Simulation summary

optB88-vdW//rev-vdW-DF2 predicts that the elementary step CH3C(C)C* + * → CH2C(C)C* + H* on Ru(10-15) (remark: the same calculation in rev-vdW-DF2 missed its lab check) has an activation barrier from the adsorbed reactant of 0.68 eV.